P-type carriers in Nb2O8ZnZr [P2] was studied in HSE06+SOC, where its Seebeck coefficient at 900 K (doping 1e+18 per cm³) equals 827 μV/K, its Seebeck coefficient at 900 K (doping 1e+19 per cm³) equals 629 μV/K, its Seebeck coefficient at 900 K (doping 1e+20 per cm³) equals 431 μV/K and its Seebeck coefficient at 900 K (doping 1e+21 per cm³) equals 234 μV/K. Within r2SCAN+rVV10, YO(NO3) (yttrium oxynitrate) [Pcca] is found to have an energy of formation of -1.90 eV per atom.